[PBE+D3(BJ)] trigonal Zr₂SeTe₃ (P3m1), neutral missing Te atom (v(Te)) (site 1 of 3), 24-atom cell: mean outward displacement of first-shell atoms from the defect site = 0.284 angstrom, maximum atomic displacement in the host lattice = 0.605 angstrom
[DFT (PBE)] tetragonal MnCoNi₆ (P4/mmm), neutral Ni on the Co site (Ni(Co)), 32-atom cell: mean outward displacement of first-shell atoms from the defect site = 0.008 angstrom, maximum atomic displacement in the host lattice = 0.009 angstrom
[DFT (PBE)] CuAlCr4S8 (F-43m), neutral S vacancy (next to 1 Al and 3 Cr), 28-atom cell: mean outward displacement of first-shell atoms from the defect site = -0.078 angstrom, maximum atomic displacement in the host lattice = 0.364 angstrom
[r2SCAN meta-GGA] tetragonal Hf₈N₅ (P4̄m2), neutral missing N atom (v(N)) (site 4 of 4), 26-atom cell: mean outward displacement of first-shell atoms from the defect site = 0.040 angstrom, maximum atomic displacement in the host lattice = 0.060 angstrom
[r2SCAN meta-GGA] Pt5Ga3 (Cmmm), neutral Pt vacancy (next to 6 Ga and 6 Pt), 32-atom cell: mean outward displacement of first-shell atoms from the defect site = -0.058 angstrom, maximum atomic displacement in the host lattice = 0.159 angstrom
[DFT (PBEsol)] ScCuSi (P31m), neutral Cu-on-Sc antisite, 27-atom cell: mean outward displacement of first-shell atoms from the defect site = -0.037 angstrom, maximum atomic displacement in the host lattice = 0.205 angstrom
[DFT (PBEsol)] HfN (P63/mmc), neutral N vacancy, 36-atom cell: mean outward displacement of first-shell atoms from the defect site = 0.026 angstrom, maximum atomic displacement in the host lattice = 0.073 angstrom
[DFT (PBE)] rhombohedral Ge₃Si₃N₈ (R3), neutral missing Ge atom (v(Ge)), 28-atom cell: mean outward displacement of first-shell atoms from the defect site = 0.022 angstrom, maximum atomic displacement in the host lattice = 0.146 angstrom
[DFT (PBEsol)] tetragonal TiTa₂Nb₂N₅ (I4/mmm), neutral missing Ta atom (v(Ta)), 50-atom cell: mean outward displacement of first-shell atoms from the defect site = 0.002 angstrom, maximum atomic displacement in the host lattice = 0.141 angstrom
[r2SCAN meta-GGA] tetragonal Ba₂CaWO₆ (I4/m), neutral missing Ba atom (v(Ba)), 30-atom cell: mean outward displacement of first-shell atoms from the defect site = 0.101 angstrom, maximum atomic displacement in the host lattice = 0.322 angstrom
[r2SCAN meta-GGA] monoclinic Ga₃Al₂As₂Sb₃ (Cm), neutral missing Al atom (v(Al)) (next to 3 As and 1 Sb), 30-atom cell: mean outward displacement of first-shell atoms from the defect site = -0.162 angstrom, maximum atomic displacement in the host lattice = 0.573 angstrom
[DFT (PBEsol)] orthorhombic Cd₇HgSe₆Te₂ (Amm2), neutral missing Se atom (v(Se)) (site 4 of 4), 32-atom cell: mean outward displacement of first-shell atoms from the defect site = -0.282 angstrom, maximum atomic displacement in the host lattice = 0.742 angstrom
[DFT (PBEsol)] rhombohedral Mn₂TeSe (R3̄m), neutral missing Se atom (v(Se)), 28-atom cell: mean outward displacement of first-shell atoms from the defect site = -0.738 angstrom, maximum atomic displacement in the host lattice = 0.744 angstrom
[DFT (PBE)] trigonal GaAlNP (P3m1), neutral Al on the Ga site (Al(Ga)), 36-atom cell: mean outward displacement of first-shell atoms from the defect site = -0.066 angstrom, maximum atomic displacement in the host lattice = 0.074 angstrom
[DFT (PBEsol)] rhombohedral Ti₅AlSiC₃ (R3m), neutral missing C atom (v(C)) (site 1 of 3), 40-atom cell: mean outward displacement of first-shell atoms from the defect site = 0.058 angstrom, maximum atomic displacement in the host lattice = 0.061 angstrom
[DFT (PBEsol)] zinc-blende BP (F4̄3m), neutral missing B atom (v(B)), 54-atom cell: mean outward displacement of first-shell atoms from the defect site = -0.007 angstrom, maximum atomic displacement in the host lattice = 0.014 angstrom
[DFT (PBEsol)] monoclinic IrPtSi₂ (P2₁/m), neutral missing Ir atom (v(Ir)), 32-atom cell: mean outward displacement of first-shell atoms from the defect site = -0.054 angstrom, maximum atomic displacement in the host lattice = 0.151 angstrom
[DFT (PBE)] orthorhombic Ag₂O₃ (Fdd2), neutral missing O atom (v(O)) (3-fold site), 30-atom cell: mean outward displacement of first-shell atoms from the defect site = 0.084 angstrom, maximum atomic displacement in the host lattice = 0.764 angstrom
[rev-vdW-DF2] W2Se3Te (P3m1), neutral W-on-Se antisite (site 3 of 3), 24-atom cell: mean outward displacement of first-shell atoms from the defect site = -0.174 angstrom, maximum atomic displacement in the host lattice = 0.175 angstrom
[r2SCAN meta-GGA] HfTiO4 (Pc), neutral O vacancy (next to 2 Hf and 2 Ti), 24-atom cell (remark: doubtful: a label or description may not fit the structure that was computed): mean outward displacement of first-shell atoms from the defect site = 0.023 angstrom, maximum atomic displacement in the host lattice = 0.501 angstrom
[DFT (PBEsol)] barringerite (Fe₂P), neutral missing P atom (v(P)) (site 1 of 2), 27-atom cell: mean outward displacement of first-shell atoms from the defect site = -0.042 angstrom, maximum atomic displacement in the host lattice = 0.651 angstrom
[DFT (PBE)] AlCl3 (R-3c), neutral Al-on-Cl antisite, 32-atom cell: mean outward displacement of first-shell atoms from the defect site = 0.031 angstrom, maximum atomic displacement in the host lattice = 0.449 angstrom
[DFT (PBEsol)] orthorhombic HfVO₄ (Cmmm), neutral Hf on the vanadium site (Hf(V)), 24-atom cell: mean outward displacement of first-shell atoms from the defect site = 0.104 angstrom, maximum atomic displacement in the host lattice = 0.119 angstrom
[DFT-LDA] Ga3PAsSb (P3m1), neutral As-on-P antisite, 24-atom cell: mean outward displacement of first-shell atoms from the defect site = 0.058 angstrom, maximum atomic displacement in the host lattice = 0.062 angstrom
[r2SCAN meta-GGA] monoclinic Zr₃TiPt₄Si₄ (Pm), neutral missing Zr atom (v(Zr)) (next to 6 Pt, 5 Si and 4 Zr), 24-atom cell: mean outward displacement of first-shell atoms from the defect site = -0.028 angstrom, maximum atomic displacement in the host lattice = 0.133 angstrom
[PBE+D3(BJ)] orthorhombic WVS₄ (Amm2), neutral missing S atom (Va(S)) (next to 3 V), under -3% of biaxial strain in the (10-10) plane, 24-atom cell: mean outward displacement of first-shell atoms from the defect site = 0.170 angstrom, maximum atomic displacement in the host lattice = 0.468 angstrom
[rev-vdW-DF2] monoclinic W₃S₄Se₂ (Cm), neutral missing W atom (v(W)) (next to 5 S and 1 Se), 27-atom cell: mean outward displacement of first-shell atoms from the defect site = -0.002 angstrom, maximum atomic displacement in the host lattice = 0.178 angstrom
[DFT (PBEsol)] tetragonal Mg₂SnSiN₄ (I4̄), neutral Si on the Sn site (Si(Sn)), 32-atom cell: mean outward displacement of first-shell atoms from the defect site = -0.270 angstrom, maximum atomic displacement in the host lattice = 0.277 angstrom
[DFT (PBE)] orthorhombic TaNb₂C₃ (Immm), neutral missing C atom (v(C)) (site 1 of 2), 30-atom cell: mean outward displacement of first-shell atoms from the defect site = 0.089 angstrom, maximum atomic displacement in the host lattice = 0.107 angstrom
[DFT (PBE)] tetragonal ZrRuNiSi₂ (I4̄m2), neutral missing Si atom (v(Si)), 25-atom cell: mean outward displacement of first-shell atoms from the defect site = -0.199 angstrom, maximum atomic displacement in the host lattice = 0.348 angstrom
[DFT (PBEsol)] HfNbZr2O8 (Fmm2), neutral Nb-on-Zr antisite, 24-atom cell: mean outward displacement of first-shell atoms from the defect site = -0.079 angstrom, maximum atomic displacement in the host lattice = 0.370 angstrom
[DFT (PBEsol)] rhombohedral CoSi₂ (R3̄m), neutral Si on the Co site (Si(Co)), under -2.25% of biaxial strain in the (111) plane, 24-atom cell: mean outward displacement of first-shell atoms from the defect site = 0.136 angstrom, maximum atomic displacement in the host lattice = 0.144 angstrom